Simulation summary

Sn3AsTe2(001) slab (C2/m), 6.6 Å film by r2SCAN+rVV10 (remark: doubtful: it includes the strain energy of another functional's geometry) => surface energy per unit area 0.42 J/m2
Ca3PdZn8(100) slab (C2/m), 8.7 Å film by DFT-r2SCAN => surface energy per unit area 0.88 J/m2
Pd3Cu (P63/mmc), (0001) surface, 4.4 Å film by PBEsol+SOC => surface energy per unit area 1.63 J/m2
Rh2Co3 (R-3m), (10-11) surface, 4.5 Å film by DFT-r2SCAN => surface energy per unit area 2.35 J/m2
RuIr4(110) slab (I4/m), 17.1 Å film by r2SCAN+SOC (remark: doubtful: it includes the strain energy of another functional's geometry) => surface energy per unit area 3.40 J/m2
Hf3In4(100) slab (P4/mbm), 15.2 Å film by DFT-PBEsol => surface energy per unit area 1.47 J/m2
KLiS(100) slab (P4/nmm), 4.3 Å film by DFT-HSE06 => surface energy per unit area 0.34 J/m2
NiGe2 (Fm-3m), (110) surface, 10.0 Å film by MACE-MPA-0 (machine-learned potential) => surface energy per unit area 0.77 J/m2
SrCaSn6(0001) slab (R-3m), 10.9 Å film by DFT-r2SCAN => surface energy per unit area 0.36 J/m2
IrB3(11-20) slab (P-6m2), 5.8 Å film by DFT-r2SCAN => surface energy per unit area 1.95 J/m2
Rh3GeBi2 (Cmc21), (100) surface, 5.8 Å film by HISS (remark: doubtful: it includes the strain energy of another functional's geometry) => surface energy per unit area 0.86 J/m2
BiAlO3 (Pcca), (001) surface, 9.8 Å film by MACE-MPA-0 (machine-learned potential) => surface energy per unit area 1.32 J/m2
Mo2CoNiSi2(11-20) slab (R3m), 7.7 Å film by DFT-r2SCAN => surface energy per unit area 1.96 J/m2
yttrium(III) fluoride(0001) slab (P-3c1), 10.4 Å film by r2SCAN+SOC => surface energy per unit area 0.63 J/m2
Zr4N5 (I4/m), (100) surface, 3.6 Å film by MACE-MPA-0 (machine-learned potential) => surface energy per unit area 1.59 J/m2
Rb2Si2Se5(100) slab (C2/c), 7.9 Å film by DFT-r2SCAN (remark: doubtful: it includes the strain energy of another functional's geometry) => surface energy per unit area 0.12 J/m2
Ag4Cu (P4/nmm), (101) surface, 11.3 Å film by DFT-r2SCAN => surface energy per unit area 1.08 J/m2
HfSnGe2O8(100) slab (Imm2), 9.8 Å film by r2SCAN+D3(BJ) => surface energy per unit area 1.31 J/m2
Ag4Al5(100) slab (P-1), 8.1 Å film by HSEsol (remark: doubtful: it includes the strain energy of another functional's geometry) => surface energy per unit area 1.09 J/m2
NiAgCu3(11-20) slab (R3m), 3.9 Å film by DFT-PBEsol => surface energy per unit area 1.74 J/m2
RhPt2Bi4(001) slab (C2/m), 6.1 Å film by PET-MAD-S 1.6 (machine-learned potential) => surface energy per unit area 0.78 J/m2
Y2HfN3 (P-3m1), (11-20) surface, 10.0 Å film by DFT-HSE06 (remark: doubtful: it includes the strain energy of another functional's geometry) => surface energy per unit area 2.52 J/m2
Nb5Mo4Ru(110) slab (P4/mmm), 9.0 Å film by DFT-PBEsol => surface energy per unit area 2.79 J/m2
NbVMo2 (Fm-3m), (110) surface, 8.8 Å film by r2SCAN+SOC (remark: doubtful: it includes the strain energy of another functional's geometry) => surface energy per unit area 2.75 J/m2
Mg4ZnIn5 (P4/mmm), (101) surface, 9.4 Å film by DFT (LDA) (remark: doubtful: it includes the strain energy of another functional's geometry) => surface energy per unit area 0.76 J/m2
Ag3GaAl2(010) slab (Pmmn), 13.1 Å film by DFT-PBEsol => surface energy per unit area 1.09 J/m2
Sr2Ni3(10-10) slab (P-3m1), 7.0 Å film by PET-OMat-S (machine-learned potential) => surface energy per unit area 0.95 J/m2
CuCd2InS4(100) slab (I-42m), 14.1 Å film by PET-OMat-S (machine-learned potential) => surface energy per unit area 0.80 J/m2
Hf2TaNbGe2(100) slab (Immm), 7.6 Å film by DFT-r2SCAN => surface energy per unit area 2.47 J/m2
Al2SiSe(110) slab (I-42d), 4.0 Å film by HSE03 (remark: doubtful: it includes the strain energy of another functional's geometry) => surface energy per unit area 0.59 J/m2
Ta3V2C5(100) slab (C2/m), 13.3 Å film by DFT-r2SCAN => surface energy per unit area 3.33 J/m2
cobalt monoboride(110) slab (Pnma), 7.8 Å film by PET-OMat-S (machine-learned potential) => surface energy per unit area 2.61 J/m2